DFT results

compound  space group  system  method  remark  result
ordered Hf₀.₂₅Ti₀.₇₅O₂  Cmmm  -  SevenNet-l3i5 (machine-learned potential)  -  atomic volume 11.2 Å^3/atom
Ga2Al4SbAs5  P3m1  -  PBEsol  -  atomic volume 23.9 Å^3/atom
Ge5Si  Imm2  -  PET-OMAD-S (machine-learned potential)  -  lowest q = 0 optical phonon frequency ν_opt (minus sign if imaginary) 77.36 cm^-1
InCo₃BiS₂  R-3m  +3% biaxial strain in the (0001) plane  PBE  -  net magnetization 0.13 Bohr magnetons per atom
ordered Sn₀.₂₅Ge₀.₇₅Se  Cm  -  PBE  doubtful: it includes the strain energy of another functional's geometry  configurational energy (Pm ordering taken as zero) -2.660 meV/atom
Y₂ZnO₄  R3m  -4.5% biaxial strain in the (11-20) plane  HSE06  -  calculated bandgap 3.76 eV
Sr₂TiSnO₆  P4/mmm  at 2 GPa  PBE+U  -  atomic volume 12.9 Å^3/atom
TaIrCoNi  Pmmm  -  TPSS  -  average DOS within approximately ±0.2 eV of the Fermi level 0.483 states/eV per atom; average electron speed at the Fermi level 3.237 10⁵ m/s; spin polarization near the Fermi level -56.98 %; largest single-site spin moment (m_max) 0.668 μB
Ba₂BiTaO₆  Fm-3m  on the lattice of Pb2BiTaO6  PBE  -  electron band mass 0.84 mₑ
Zr₃TaAl₂C₂  P3m1  +1.5% uniaxial strain along [0001]  CHGNet 0.3.0 (machine-learned potential)  -  energy relative to the unstrained structure 1.149 meV/atom; σ_uniaxial (tensile > 0) 1.399 GPa
MnNbP₂  P-3m1  at 3 GPa  WC  -  average DOS within approximately ±0.2 eV of the Fermi level 0.556 states/eV per atom; average electron speed at the Fermi level 3.164 10⁵ m/s; spin polarization near the Fermi level -10.65 %; largest single-site spin moment (m_max) 1.981 μB
TiFeCoPt  P4mm  +3% uniaxial strain along [110]  PBE  -  average transverse strain -0.651 %
NaLiNb₂O₆  R3  -3.6% biaxial strain in the (0001) plane  GLLB-SC  doubtful  electron band mass 1.53 mₑ
ordered Sn₀.₅Si₀.₅O₂  C222₁  -  RPBE  -  orientationally averaged effective hole mass (harmonic average) 3.917 mₑ
LiAuSb  P4/nmm  -3% biaxial strain in the (100) plane  SCAN  -  average DOS within approximately ±0.2 eV of the Fermi level 0.471 states/eV per atom
TiS2  P-3m1  +3% biaxial strain in the (0001) plane  r2SCAN+rVV10  -  energy relative to the unstrained structure 17.89 meV/atom; mean in-plane stress (negative in compression) 5.022 GPa
W3HfSe6Te2  P3m1  -  r2SCAN  -  average DOS within approximately ±0.4 eV of the Fermi level 0.104 states/eV per atom
Sm₃Fe₁₃B₂  P6/mmm  -  PBE  -  heat of formation -0.12 eV atom⁻¹
TaNb₅N₆  Cm  +3% biaxial strain in the (001) plane  PBE  -  cell parameter a 12.65 angstrom; cell length b 3.070 angstrom; c 7.505 angstrom; crystal density 9.044 g/cc; mean nearest-neighbour (NN) spacing 2.195 angstrom; shortest Ta–neighbor distance in the first coordination shell 2.172 angstrom
Ca₂HfZrO₆  Fm-3m  at 3 GPa  r2SCAN  -  atomic volume 13.5 Å^3/atom
gamma′-Fe₄C  -  +0.8% uniaxial strain along [110]  PBE  -  crystal density 7.331 g/cc; mean nearest-neighbour (NN) spacing 2.034 angstrom; shortest Fe–neighbor distance in the first coordination shell 1.879 angstrom; longest center-to-vertex distance in the Fe coordination polyhedron 2.681 angstrom; average transverse strain -0.327 %
copper tungsten sulfide (Cu₂WS₄)  P-42m  +3% biaxial strain in the (001) plane  PBE+D3(BJ)  -  atomic volume 21.8 Å^3/atom
lithium indium tungstate (LiInW₂O₈)  C2/c  +3% shear strain between [100] and [010]  HSE06@PBE  -  calculated bandgap 4.89 eV
Ga6AsSb5  Cm  +2.25% shear strain between [001] and [010]  r2SCAN  -  mean nearest-neighbour (NN) spacing 2.589 angstrom; shortest As–neighbor distance in the first coordination shell 2.489 angstrom; longest center-to-vertex distance in the As coordination polyhedron 2.543 angstrom